First-principles data

r2SCAN+rVV10 with HSE06 band edges run on 2H-MoTe₂, Ru_Mo center, atoms exchanged with reservoirs of the pure elements (remark: not checked against measurements) finished: midgap formation energy = 1.13 eV, equilibrium charge state for a mid-gap Fermi level = 1 e
DFT-HSE06 run on periclase (MgO), vanadium at the Mg position, atoms exchanged with reservoirs of the pure elements (remark: a hybrid suits this metal reservoir poorly; not checked against measurements) finished: midgap formation energy = 0.24 eV, equilibrium charge state for a mid-gap Fermi level = 1 e, E_form at the VBM (q = +3) = -5.27 eV, E_form at the VBM (q = +2) = -4.82 eV, E_form at the VBM (q = +1) = -3.03 eV, E_form at the VBM (q = 0) = 0.66 eV